Calculated properties

| Compound | Symmetry | System | Theory | Result |
|---|---|---|---|---|
| stannite Cu2CoSnS4 | - | (001) facet, half a plane of Cu termination above 2 S, from the bulk band edges | HSE | electron affinity (EA) 4.0 eV |
| HoRh2Ge2 | I4/mmm | (001) facet, Ho termination above Ge and, on the other side, Ge termination above 2 Rh | r²SCAN | averaged surface energy E_surf 1.27 J m⁻²; mean tensile surface stress averaged over in-plane directions -0.2 N/m |